When the reaction Ru(C5H5)(CO)2* + H2 → RuH(C5H5)(CO)2* + H* (with that H on an atom that held the fragment, and then RuC7H6O2 leaves to the gas) on amorphous SiO2 with 4.1 OH per nm², carrying the product of O-H* + RuCpEt(CO)2 → O-Ru(C5H5)(CO)2* + C2H6 (1.45 nm² supercell) is calculated with optB88-vdW//r²SCAN+rVV10 (remark: not checked against measurements; one patch of a glass that a learned potential made; the precursor's own reaction is doubtful; the slab has a lower form), the activation energy from the adsorbed state is 1.13 eV, the energy of the transition state with respect to the separated reactants is 1.02 eV, the ΔE, separated reactants → adsorbed products is -0.46 eV, the reaction energy from the separated reactants to the separated products is 0.64 eV and the E_des of the gaseous product is 1.10 eV. When the reaction P(SiH3)3(g) + Cl* → P(SiH3)2* + SiH3Cl(g) (exchange with a surface group; the two bonds swap partners) at a surface Si atom on chlorine-covered silicon (110) surface (1.25 nm² surface cell) is calculated with HSE06-D3(BJ)//r²SCAN+rVV10 (remark: not checked against measurements; includes the strain of a crowded layer; the saddle may be that of another motion), the activation barrier relative to the adsorbed state is 3.34 eV, the E_TS − E(separated reactants) is 2.85 eV, the reverse activation barrier measured from the adsorbed final state is 2.70 eV and the overall reaction barrier, maximum energy rise from any state to a subsequent state, including product desorption is 3.34 eV. When the etch step (*Si)2Si(OH)2 + H2O(g) → (*Si)Si(OH)3 + *SiH (H2O breaking the Si-Si back bond; once the site has reacted with 1 H2O) on hydrogen-passivated Si0.5Ge0.5(100)-2×1 surface with a single H bonded to every dimer atom (1.22 nm² surface cell, reaction at Si breaking its 2.36 Å bond, initial-state bond distances 1.64 Å (O), 1.65 Å (O), 2.36 Å (Si) and 2.36 Å (Si)) is calculated with HSE06-D3(BJ)//r²SCAN+rVV10 with a ωB97M-V cluster correction (remark: r2SCAN+rVV10 missed its lab check on barriers; one random arrangement of the alloy), the activation barrier relative to the adsorbed reactants is 1.32 eV, the energy of the transition state with respect to the infinitely separated reactants is 0.82 eV and the backward activation energy E_a,b is 1.81 eV. When the reaction O-H* + SiMe3(NMe2) → O-SiMe3* + HNMe2 (first ligand exchange) on β-Si3N4(0001) with 6.0 OH and 6.0 NH per nm² (1.50 nm² cell) is calculated with ωB97M-V//r²SCAN+rVV10 (remark: r2SCAN+rVV10 missed its lab check on barriers), the activation barrier relative to the adsorbed state is 0.44 eV, the E_TS − E(separated reactants) is -0.44 eV, the reverse activation barrier measured from the adsorbed final state is 1.34 eV and the overall reaction barrier, maximum energy rise from any state to a subsequent state, including product desorption is 0.79 eV. We ran HSE06-D3(BJ)//r²SCAN+rVV10 with a CCSD(T) cluster correction on the reaction SiH4(g) + Cl* → SiH3* + HCl(g) (exchange with a surface group; the two bonds swap partners) at a surface Ge atom on Cl-covered Ge(111) (1.25 nm² cell) (remark: not checked against measurements) and found that its activation barrier relative to the adsorbed state is 2.65 eV, its E_TS − E(separated reactants) is 2.48 eV, its reverse activation barrier measured from the adsorbed final state is 2.61 eV and its overall reaction barrier, maximum energy rise from any state to a subsequent state, including product desorption is 2.65 eV. We ran rev-vdW-DF2//r²SCAN+rVV10 on the reaction Ge (adatom) + Sb (top layer) → Ge (top layer) + Sb (adatom) (an adatom's exchange into the top layer) on clean Si(001)-(2×1) with its surface layer replaced by Sb (2.36 nm² surface cell) (remark: not checked against measurements) and found that its activation energy is 0.76 eV and its ΔE‡_rev is 0.46 eV. When the ligand transfer F* + SnCl4 → Cl* + SnFCl3, which hands Cl to a top Al atom (originally bonded to 2 O and 2 F) on a-Al2O3 with an areal fluorine density of 7.2×10¹⁴ cm⁻² (1.11 nm² surface cell) is calculated with ωB97M-V//r²SCAN+rVV10 (remark: r2SCAN+rVV10 missed its lab check on barriers; a higher saddle may lie on the way; a lower path may exist; one patch of a glass that a learned potential made; the surface is metastable, as it has a lower form), the activation barrier relative to the adsorbed state is 0.81 eV, the E_TS − E_separated reactants is 0.03 eV, the reverse reaction barrier with the products still adsorbed is 0.62 eV and the overall activation energy with desorption included, taken as the largest climb from any state to a later one is 1.34 eV. When the reaction Hf-O + NH3 → Hf-NH2 + H-O of one molecule with one Hf-O bond in HfO2 in non-crystalline form (at one Hf–O–Hf bridge of 113° chosen for a low-energy transition state and product, scissile bond 1.92 Å, 7 O around the attacked Hf, 2 Hf around the leaving O) is calculated with PBE0-D3(BJ) on r²SCAN+rVV10 geometries (remark: barely checked against measurements; a learned potential made the glass; other bonds change too; probably about 0.2 eV too low, to judge by coupled cluster on molecules; the search is unsure in glasses with a metal; includes the molecule's move from another atom, where it may react more easily; the attacked bond doesn't fully break), the activation energy E_a from the lowest-energy pre-reaction state at the bond is 0.71 eV. We ran RPBE//r²SCAN+rVV10 on the etch step CH3Cl(g) → CH3 (on 1 O) + Cl (on 1 Ti) (CH3Cl breaking its C-Cl bond) on bare anatase TiO2(101) (1.16 nm² cell) (remark: not checked against measurements) and found that its activation barrier relative to the adsorbed state is 1.78 eV, its E_TS − E_separated reactants is 1.83 eV, its activation barrier in the reverse direction is 1.75 eV and its effective activation energy E_a,eff (largest uphill climb from any state to a later one) is 1.83 eV. We ran rev-vdW-DF2 on r²SCAN+rVV10 geometries on the reaction Si-O + HF → Si-F + H-O of one molecule with one Si-O bond in amorphous Zn2SiO4 (mean over 2 typical bonds) (remark: barely checked against measurements; a learned potential made the glass; probably about 0.2 eV too low, to judge by coupled cluster on molecules; the search is unsure in glasses with a metal; many such bonds gave no path; the molecule may have easier ways to react; at some sites a higher saddle may lie on the way; at some sites it includes the molecule's move from another atom, where it may react more easily; at some sites the molecule is no longer intact at the start) and found that its activation energy E_a from the lowest-energy pre-reaction state at the bond is 0.48 eV. We ran RPBE//r²SCAN+rVV10 on the reaction pyrrole → NC4H4* + H* (by N-H scission) on clean Mo(110) surface (1.12 nm² supercell) (remark: r2SCAN+rVV10 missed its lab check on barriers) and found that its activation energy from the adsorbed state is 0.91 eV and its energy of the transition state with respect to the separated reactants is 0.04 eV. When the reaction WF5* → WF4* + F* (further dissociation; following WF6 → WF5* + F*; the grafted W is bonded to three Ru of the surface) on Ru(0001) clean surface (1.01 nm² surface cell) is calculated with r²SCAN+rVV10 (remark: not checked against measurements), the activation energy is 0.22 eV, the ΔE‡_rev is 0.39 eV and the maximum uphill energy along the reaction pathway, from any state to any later one is 0.22 eV. We ran rev-vdW-DF2//r²SCAN+rVV10 on the reaction C2H2(g) → C2H2* (addition to dangling bonds; one C atom bonds to each site) at two neighbouring top atoms (bare C and bare C) on otherwise H-covered 4H-SiC(000-1) (0.98 nm² cell) (remark: r2SCAN+rVV10 missed its lab check on barriers; a spin crossing wasn't calculated; its electronic state is in doubt) and found that its activation barrier relative to the adsorbed state is 0.06 eV, its E_TS − E(separated reactants) is -0.17 eV and its ΔE‡_rev is 4.40 eV.